Simulation summary

crystal; symmetry; functional; bulk modulus [GPa]
Cu₂Ta₃NbO₁₁; Cc; r²SCAN+U; 187
TiTa₃B₈; P6/mmm; r2SCAN; 301
Mn3H2F8; C2/m; r²SCAN+U; 44
VBe₂C₂; P3̄m1; r2SCAN; 239
ordered Rb₀.₇₅K₀.₂₅Te; Pbam; r²SCAN+rVV10; 17
Sc2TeSe; R3m; r2SCAN; 78
Re₂B₃; R3̄m; r²SCAN+rVV10; 353
SrAl2O4; P21; r2SCAN; 87